DFT results

Q: What does r2SCAN+U give for FePtO4 (iron platinum oxide) in I41md?
A: The Vzz(Fe) is 5.20 ×10²¹ V/m² and the EFG asymmetry parameter η at the Fe site is 0.79.

Q: What does r2SCAN+rVV10 give for Cs3La2BiTe6 (cesium lanthanum bismuth telluride) in C2/m?
A: The Vzz(La) is 2.81 ×10²¹ V/m², the EFG asymmetry parameter η at the La site is 0.04, the magnitude of the La quadrupole coupling constant is 14.0 MHz, the highest ν_NQR(La) is 2.99 MHz, the Vzz(Bi) is -8.08 ×10²¹ V/m² and the EFG asymmetry parameter η at the Bi site is 0.05.

Q: What does r2SCAN meta-GGA give for CaYRh2Ga intermetallic in Imm2?
A: The Vzz(Rh) is -13.7 ×10²¹ V/m², the EFG asymmetry parameter η at the Rh site is 0.61, the Vzz(Ga) is 12.5 ×10²¹ V/m², the EFG asymmetry parameter η at the Ga site is 0.39, the magnitude of the Ga quadrupole coupling constant is 51.5 MHz and the highest ν_NQR(Ga) is 26.4 MHz.

Q: What does r2SCAN+rVV10 give for C8H26Br6O4S4Te in P-1?
A: The Vzz(Te) is -0.73 ×10²¹ V/m² and the EFG asymmetry parameter η at the Te site is 0.83.

Task: estimate the r2SCAN+U result for Na2ZnU2(C2O4)6·4H2O in P-1.
Answer: Vzz(Na) 1.08 ×10²¹ V/m², EFG asymmetry parameter η at the Na site 0.70, magnitude of the Na quadrupole coupling constant 2.71 MHz, highest ν_NQR(Na) 1.46 MHz, Vzz(Zn) 2.40 ×10²¹ V/m² and EFG asymmetry parameter η at the Zn site 0.65

Q: What does r2SCAN meta-GGA give for YSc4O (yttrium scandium oxide) in Cmcm?
A: The Vzz(Y) is 4.57 ×10²¹ V/m², the EFG asymmetry parameter η at the Y site is 0.42, the Vzz(O) is 2.68 ×10²¹ V/m², the EFG asymmetry parameter η at the O site is 0.53, the magnitude of the O quadrupole coupling constant is 1.66 MHz and the highest ν_NQR(O) is 0.473 MHz.

Q: What does r2SCAN meta-GGA give for Sr2Ag2NiO2Se2 in I4/mmm?
A: The Vzz(Ni) is 15.7 ×10²¹ V/m², the EFG asymmetry parameter η at the Ni site is 0.00, the magnitude of the Ni quadrupole coupling constant is 61.4 MHz, the highest ν_NQR(Ni) is 30.7 MHz, the Vzz(O) is 8.05 ×10²¹ V/m² and the EFG asymmetry parameter η at the O site is 0.27.

Q: What does r2SCAN meta-GGA give for zinc hexafluorogermanate in Fm-3m?
A: The Vzz(Zn) is 0.00 ×10²¹ V/m², the Vzz(Ge) is 0.00 ×10²¹ V/m², the Vzz(F) is 18.1 ×10²¹ V/m² and the EFG asymmetry parameter η at the F site is 0.00.